At the RPBE on r2SCAN geometries level, iron diffusion by exchange with a vacancy in cubic NiAl (Pm-3m, No. 221) (substituting for Ni, as a complex with a vacant Ni site) (remark: not checked against measurements) shows an impurity–vacancy binding energy (positive if attractive) of 0.03 eV.